DFT results

formula, symmetry, system, method, remark, bulk modulus B [GPa], lab value
MgHgS₂, #115, -, PBE, -, 53, -
4H-metallic silver, -, P63/mmc starting geometry, PET-OMAD-S (machine-learned potential), -, 113, "Ag (fcc, Fm-3m): bulk modulus = 103.6 GPa (298 K)"
Ga₃PSb₂, #44, in the Ga₃PAs₂ lattice, PET-MAD-S 1.6 (machine-learned potential), -, 117, -
Zr₂AgNi, #123, -, EAM (force field), doubtful: it relaxed to a cell whose proportions differ from the given one's by over 8%, 118, -
TaRu₃, #221, -, PBE, -, 278, -
PtAg, #194, -, EAM (force field), -, 183, -
W₃MoTe₈, #187, -, rVV10, -, 41, -
Na₆SbBi, #187, -, SevenNet-0 (machine-learned potential), -, 17, -
GaAlAs₂, #156, -, LDA, -, 74, -
HfTi₄N₅, #87, -, GFN1-xTB (tight binding), -, 222, -
Cr3Si, Pm-3n, -, PET-OMat-S (machine-learned potential), -, 237, -
SiGe3, P-4m2, -, PBEsol, -, 74, -
W₄Mo₃, #69, -, EAM (force field), -, 295, -
In₂PAs, #115, -, GFN1-xTB (tight binding), -, 60, -
face-centered cubic elemental rhodium, -, -, GFN1-xTB (tight binding), -, 194, bulk modulus = 269 GPa
TiTaAl₄, #74, -, MACE-MPA-0 (machine-learned potential), -, 141, -
ZrNbC, P2/m, -, PET-OMat-S (machine-learned potential), -, 159, -
ScInAlN₃, #156, -, PET-MAD-S 1.6 (machine-learned potential), -, 218, -
MgMnSeTe, #25, -, PET-OMat-S (machine-learned potential), not the ground state, 41, -
V₂SeTe, #12, -, MACE-MPA-0 (machine-learned potential), -, 64, -
simple cubic germanium, -, -, PBE, -, 70, "Ge (diamond, Fd-3m): bulk modulus = 77.2 GPa (298 K)"
FePt₂Ni₉, #65, -, SevenNet-0 (machine-learned potential), -, 210, -
TiZrS₂Se₂, #156, -, PET-OMat-S+D3(BJ) (machine-learned potential), -, 40, -
Mg₃Bi, #221, -, PBEsol, -, 43, -
BaSrF4, P4/mmm, -, PET-MAD-S 1.6 (machine-learned potential), -, 66, -
BaHg₂SnSe₄, #23, -, PET-OMat-S (machine-learned potential), -, 30, -
Zn₆S₂Se₃Te, #156, -, Stillinger-Weber (force field), -, 84, -
VNbC₂, #187, -, SevenNet-l3i5 (machine-learned potential), -, 245, -
L12 Mg₃In, -, -, SevenNet-0 (machine-learned potential), -, 38, -
gamma-nickel, -, -, AM05, -, 228, bulk modulus = 180 GPa (fcc)
Ba₂TiTaO₆, #123, -, PBEsol, -, 182, -
InAlNSb, #8, -, PET-MAD-S 1.6 (machine-learned potential), -, 54, -